First-principles data

Formula & Symmetry & Functional & Result \\
\hline
Ca$_{2}$LaNi$_{2}$ & C2/c, no. 15 & DFT (r2SCAN) & NN Ni–Ni separation 2.40 Å; La–Ni nearest-neighbor distance 2.84 Å; Ca–Ni nearest-neighbor distance 2.87 Å \\
CsAgSeBr6 & P312 & r²SCAN+rVV10 & normalized first moment of the occupied Br 4p projected density of states about the VBM -2.03 eV \\
Cs$_{3}$K$_{3}$Te$_{2}$Se$_{4}$ & P-62m, no. 189 & r²SCAN+rVV10 & EFG V$_{zz}$ (Cs) -3.56 ×10²¹ V/m²; asymmetry parameter η of the Cs EFG tensor 0.54; magnitude of e²qQ/h at the Cs site 0.296 MHz; highest Cs NQR frequency 0.061 MHz; EFG V$_{zz}$ (K) -0.65 ×10²¹ V/m²; asymmetry parameter η of the K EFG tensor 0.05 \\
V$_{2}$Cr$_{2}$Al & C2/m, no. 12 & DFT (r2SCAN) & V–Cr nearest-neighbor distance 2.57 Å; NN Al–Al separation 2.60 Å \\
Fe4CoAl2 & R-3m & DFT (r2SCAN) & NN Fe–Fe separation 2.31 Å; Fe–Co nearest-neighbor distance 2.39 Å; Co–Al nearest-neighbor distance 2.51 Å \\
Zr$_{5}$Mn$_{4}$Ga & Pmmm, no. 47 & DFT (r2SCAN) & EFG V$_{zz}$ (Ga) -7.15 ×10²¹ V/m²; asymmetry parameter η of the Ga EFG tensor 0.63; magnitude of e²qQ/h at the Ga site 29.5 MHz; highest Ga NQR frequency 15.7 MHz \\
Pd$_{6}$AuGe & P4/mmm, no. 123 & DFT (r2SCAN) & D(E$_{F}$) 0.69 per eV per atom \\
Ca$_{2}$PdPt$_{3}$Zn$_{4}$ & P-4m2, no. 115 & DFT (r2SCAN) & spectral extent of optical hyperbolicity 0.00 eV; mean imaginary part of the interband dielectric function from 800 to 2500 nm 40 \\